[r2SCAN] MnSc8Al7F48 [P-1], (101) surface: surface energy = 0.74 J/m²
[r2SCAN] Bi16Mg7InO48 [Fmmm], (111) slab: surface energy = 1.23 J/m²
[r2SCAN+rVV10] LaIr2Ge2 [P4/nmm], (112) surface: surface energy = 1.60 J/m²
[r2SCAN+D4] Pt2AlTe6 [P-31m], (0001) slab: surface energy = 0.16 J/m²